Calculated properties

We ran ωB97M-V/SMD//B3LYP-D4 on the splitting of the silicon model compound SiH₂(SiH₃)-SiH₃ at the Si-Si bond by the F⁻ anion in water (6 additional explicit H₂O, etchant at 1 mol L⁻¹, associative reaction path) (remark: this method missed its lab check; no saddle was found, so a constrained structure stands in for it) and found that its E_el(TS2, Si–Si breaking) − E_el(separated reactants) is 49.4 kJ mol⁻¹ and its electronic energy of TS3 (Si–O bond formation) relative to separated reactants is 53.4 kJ mol⁻¹.